According to transition-state theory on rev-vdW-DF2//r2SCAN+rVV10 (no better than guessing on published processes), the initial uptake of tricarbonyl(trimethylenemethane)ruthenium with no inhibitor on pair of bare Ru(0001) and, as its reference, amorphous SiO2 with 4.1 OH/nm² (precursor at 10 Pa) (remark: this method missed its lab check on sticking probabilities; first steps on ideal surfaces, not a film's selectivity; one patch of a glass that a learned potential made; the reference surface relaxed to a lower form; the slab has a lower form; this approach missed its lab check on selectivity; uptake on Ru(0001) may be too high) has a log10 of the uptake rate on Ru(0001) over that on SiO2 (150 °C) of 8.7.
According to DFT-r2SCAN, Pt_Ta in B-tantalum(V) oxide [C2/c] (remark: the spin is unsure) has a unpaired electrons (charge +3) of 2, a unpaired electrons (charge +2) of 3, a unpaired electrons (charge +1) of 2, a unpaired electrons (charge 0) of 1, a unpaired electrons (charge -1) of 0.0 and a unpaired electrons (charge -2) of 1.
According to HSE06 ΔSCF on r2SCAN+rVV10 geometries, a surface O atom (bonded to H and Si, and to Sn of the adsorbate; donating an H bond to O; 0.3 Å below the adsorbate-free surface's top heavy atom) beside intact adsorbed Sn(OMe)4 on α-cristobalite SiO2(101) surface with 4.9 single silanol groups per nm² (coverage 0.61 per nm²) (remark: its lab check passed, but had no case like this) has a core-level O 1s binding energy (from the vacuum level of the adsorbate-free surface, calibrated to one measured line) of 538.75 eV and a core-level O 1s binding-energy shift (relative to the substrate's own line) of 0.80 eV.
According to r2SCAN+rVV10//rev-vdW-DF2, the cyclo[C(CH2CH3)CH2CH2CH2CH] surface species on cobalt (0001) (remark: the same calculation in rev-vdW-DF2 missed its lab check on binding energies) has a harmonic free energy of adsorption at 10 Pa (200 °C) of 0.01 eV, a harmonic free energy of adsorption at 10 Pa (300 °C) of 0.30 eV and a harmonic free energy of adsorption at 10 Pa (400 °C) of 0.58 eV.
At the PBEsol ΔSCF on r2SCAN+rVV10 geometries level, a C atom (in a molecule with no bond to the surface; bonded to 3 H and C; one of 2 alike) of intact adsorbed acetylacetone (enol) on hydroxylated α-Al2O3(0001) surface with 15.3 bridging OH groups per nm² (coverage 0.73 per nm²) (remark: not checked against measurements) shows a core-level C 1s binding-energy shift (relative to C bonded to 3 H and C in gaseous Hacac, 1.50 Å from its heavy neighbour) of -1.13 eV.
According to LAK on r2SCAN geometries, an O atom (bonded to 1 Ga and 2 Zn at 1.87 to 2.07 Å) in am-InGaZnO4 (defect-free, quenched sample 5) (remark: such values missed their lab check; a learned potential made the glass) has a quadrupole coupling C_Q of ¹⁷O of -4.20 MHz.
According to transition-state theory on rev-vdW-DF2//r2SCAN+rVV10, pentakis(dimethylamido)tantalum adsorbed on a full inhibitor layer of aniline (bound by aniline → C6H6N* + ½ H2; 2.0 per nm²) on bare W(110) (1.48 nm² cell) (remark: not checked against measurements; with estimated vibrations) has a Arrhenius activation energy of molecular desorption (250 °C) of 0.84 eV, a log10 of the rate constant of molecular desorption in s⁻¹ (150 °C) of 9.6, a log10 of the rate constant of molecular desorption in s⁻¹ (250 °C) of 11.5 and a log10 of the rate constant of molecular desorption in s⁻¹ (350 °C) of 12.8.
According to RPBE//rev-vdW-DF2, AlF adsorbed on Mo(111) (remark: the same calculation in rev-vdW-DF2 missed its lab check on binding energies) has a harmonic free energy of adsorption at 10 Pa (200 °C) of -1.51 eV, a harmonic free energy of adsorption at 10 Pa (300 °C) of -1.26 eV and a harmonic free energy of adsorption at 10 Pa (400 °C) of -1.03 eV.
According to optB88-vdW//rev-vdW-DF2, C40 niobium disilicide [P6_422] (remark: not checked against measurements) has a harmonic free energy of formation at 200 °C of -0.396 eV/atom, a harmonic free energy of formation at 300 °C of -0.393 eV/atom and a harmonic free energy of formation at 400 °C of -0.389 eV/atom.
At the DFT (LDA) level, perovskite SrZrO3 ((001) film at +1% biaxial strain, space group Pnma, pseudocubic axes a ≤ b) (remark: the same calculation in r2SCAN+rVV10 missed its lab check; r2SCAN+rVV10 missed a lab check of how strain shifts anatase's soft mode) shows a soft-mode frequency along a of 143 cm-1, a soft-mode frequency along b of 143 cm-1, a soft-mode frequency along c of 116 cm-1, a soft-mode share of the ionic permittivity along a of 0.20, a soft-mode share of the ionic permittivity along b of 0.20 and a soft-mode share of the ionic permittivity along c of 0.29.
At the harmonic transition-state theory on optB88-vdW//rev-vdW-DF2 level, the dissociation of adsorbed CH2NC into adsorbed CH2 and CN on the Si-terminated NiSi2(111) surface (remark: the same calculation in rev-vdW-DF2 missed its lab check on barriers) shows a log10 of the forward rate constant in s⁻¹ (200 °C) of 4.7, a log10 of the forward rate constant in s⁻¹ (300 °C) of 6.4, a log10 of the forward rate constant in s⁻¹ (400 °C) of 7.6 and a log10 of the backward rate constant in s⁻¹ (300 °C, per site at unit coverages) of 3.4.
According to DD-PBE0, oxygen vacancy (V_O) in amorphous gallium zinc oxide with Ga:Zn = 5:1 (174-atom sample no. 6) (remark: a learned potential made the glass; not checked against measurements) has a transition level below conduction band (+2/0, between each charge's most stable site) of 0.91 eV.